{"formula": "Sr2NbO4", "sg": "I4/mmm", "case": "at 10 GPa", "xc": "DFT-HSE06", "remark": "without LO-TO splitting", "top zone-centre optical mode [cm-1]": 703}
{"formula": "LiCuS", "sg": "P6_3/mmc", "xc": "DFT-PBEsol", "remark": "without LO-TO splitting", "top zone-centre optical mode [cm-1]": 366}